Simulation summary

thermally driven Mo ALD on Mo(110) with a dose of Mo(N(CH3)2)4 followed by a dose of H2O (doses: 10 Pa for 2 s then 100 Pa for 10 s, with 5 s purges) was studied in a mean-field microkinetic model on rev-vdW-DF2 (worse than guessing on published processes) (remark: this model missed its lab check; the model has no sink for the precursor's carbon, so any that stays limits growth; saturation is unsure, as dense layers rebuild the surface; no growth of Mo, with solid MoO2 favoured; that may be false, as this functional puts deposition too far uphill), where its net Mo growth per cycle at 400 °C equals 0.0058 atoms/nm².